When Ru(acac)2(CO)₂* → Ru(acac)2(CO)* + CO* on O-modified Ru(0001) (O coverage 5.0 nm⁻²) (1.59 nm² cell, acac: acetylacetonate) is calculated with RPBE//rev-vdW-DF2, the energy of the transition state less that on the clean surface, both relative to the gas is 0.73 eV.
We ran rev-vdW-DF2 on the reaction Rh(hfac)(CO)2* → Rh(CO)2* + hfac* on Rh(211) precovered with 1.1 hfac per nm² (1.78 nm² cell, hfac: hexafluoroacetylacetonate) (remark: this method missed its lab check on clean surfaces' barriers; DFT didn't follow the whole path; it binds differently on the clean surface; the clean surface's value is doubtful) and found that its energy of the transition state less that on the clean surface, both relative to the gas is 1.61 eV.